Computed values

compound & space group & case & theory & remark & result \\
\hline
CoPb$_3$Zr$_5$ & P6$_3$/mcm & - & BEEF-vdW & - & electronic density of states near the Fermi level (within about 0.4 eV) 0.893 states/eV per atom \\
CuLa$_2$Rh$_4$Sn$_3$ & P-4m2 & neutral Sn antisite on the Rh site (site 3 of 3), 30-atom simulation cell & HSE & - & electronic density of states near the Fermi level (within about 0.4 eV) 0.407 states/eV per atom \\
HgSnBi2 & Fm-3m & (110) surface, 5.4 Å film & r²SCAN & - & mean distance to the closest neighbouring atom 3.141 Å; height difference between the highest and lowest nuclei in the film 3.707 Å; shortest interatomic contact 3.059 Å \\
Zr2TiRh3 & Immm & (001) surface, 14.6 Å film & r²SCAN+SOC & - & electronic density of states near the Fermi level (within about 0.2 eV) 0.504 states/eV per atom \\
Ga$_2$In$_3$N$_8$Sc$_3$ & Cm & neutral vacancy on the N sublattice (site 5 of 8), 48-atom simulation cell & GGA-PBEsol & - & calculated largest spacing between adjacent energy levels near the Fermi level 0.905 eV; calculated gap between the highest occupied and lowest unoccupied levels 0.000 eV \\
AuPd$_5$(100) & C2/m & 9.0-Å-thick slab & HSE12 & - & vacuum work function 5.4 eV \\
Al$_2$Ga$_2$Mn$_3$(100) & C2/m & 8.1-Å-thick slab & N12 & doubtful: it includes the strain energy of another functional's geometry & surface energy 2.0 J/m^2 \\
Ba$_2$Hf$_3$O$_{12}$Pb$_2$Zr & P-4m2 & - & DFT-LDA & doubtful: it includes the strain energy of another functional's geometry & formation energy per atom -3.3 eV per atom \\
ScPt2Si & Cmcm & (010) surface, 4.9 Å film & GGA-PBEsol & - & vacuum work function 3.9 eV \\
AlGa$_3$SSe$_3$ & P6$_3$mc & Si substitutional on Al, substitution level 1/6 & HSE06+D3(BJ) & - & calculated largest spacing between adjacent energy levels near the Fermi level 1.586 eV; calculated gap between the highest occupied and lowest unoccupied levels 0.000 eV \\
Mo$_2$NbSi$_8$W & I4/mmm & neutral vacancy on the Mo sublattice, relative to the pure elements, supercell of 24 atoms & MACE-MPA-0 (machine-learned potential) & - & ΔE$_f$ 3.5 eV \\
Ba$_5$Sr$_4$ & I4/mmm & neutral interstitial H atom, 27-atom simulation cell & r²SCAN & - & electronic density of states near the Fermi level (within about 0.4 eV) 1.361 states/eV per atom \\
BeCdSe$_2$(100) & Pna2$_1$ & 16.8-Å-thick slab & r²SCAN & - & surface energy 0.4 J/m^2 \\
HfLaN$_3$Nb(100) & P2$_1$/m & 11.1-Å-thick slab & GGA-PBEsol & - & surface energy 2.3 J/m^2 \\
AuBi$_4$Pd(010) & P2$_1$/c & 3.4-Å-thick slab & r²SCAN & - & surface energy 0.5 J/m^2 \\
Cd$_2$HgO$_3$ & Cc & - & r²SCAN+D3(BJ) & - & electron effective mass 1.67 m₀ \\